First-principles data

Task: estimate the r2SCAN result for a (100) slab of KCuFCl2 (I4/mcm) (13.9 Å thick).
Answer: work function 6.57 eV

Task: estimate the PBEsol result for a (110) slab of TiPt2CuAl2 (P2/m) (3.8 Å thick).
Answer: work function 4.35 eV

Q: What does r2SCAN give for a (0001) slab of Ga3Bi (P63/mmc) (6.9 Å thick) (remark: doubtful)?
A: The work function is 4.38 eV.

Q: What does PBEsol give for a (001) slab of Ti2IrRh (Cmcm) (6.4 Å thick)?
A: The work function is 4.50 eV.

Task: estimate the r2SCAN result for a (11-20) slab of Ti3TaIn2C2 (P3m1) (7.8 Å thick).
Answer: work function 3.53 eV

Task: estimate the HSEsol result for a (0001) film of V4Mo (about 9 Å thick ({111} on the underlying cubic axes)).
Answer: work function 3.75 eV

Q: What does r2SCAN+D3(BJ)-ATM give for a (11-20) slab of Mg2LaAu4Zn (R-3m) (9.0 Å thick)?
A: The work function is 3.79 eV.

Task: estimate the HSE06 result for a (11-20) slab of ScVB4 (P6/mmm) (7.6 Å thick).
Answer: work function 4.53 eV

Q: What does PBEsol give for iodine at the selenium position (I_Se) in a sheet of VSe2 (7.14% I-doped) (remark: doubtful)?
A: The work function is 5.09 eV.

Task: estimate the HISS+SOC result for a (100) film of Pd2Au6Al (about 14 Å thick (on the ordered crystal's own axes), with Cu for the outermost Au).
Answer: work function 4.78 eV

Task: estimate the HISS result for a film, in (010) orientation, of Ru2CuAl3 (approximately 12 Å thick, {110} in cubic notation, with cobalt replacing the outermost ruthenium) (remark: doubtful).
Answer: work function 4.76 eV

Task: estimate the LDA result for a (110) slab of Ca5Ag (P4/mmm) (10.6 Å thick).
Answer: work function 1.88 eV

Task: estimate the HSE06 result for a (100) slab of Zr2RuGe2 (P4/mbm) (9.7 Å thick).
Answer: work function 4.00 eV

Q: What does HSE06 give for a (001) slab of YIrSn (Pnma) (11.9 Å thick)?
A: The work function is 3.37 eV.

Task: estimate the r2SCAN result for a (010) slab of ZrCoGe (Pnma) (9.7 Å thick).
Answer: work function 4.29 eV

Task: estimate the HSE12 result for a (101) slab of MgTiAu4 (P4/mmm) (12.7 Å thick).
Answer: work function 4.52 eV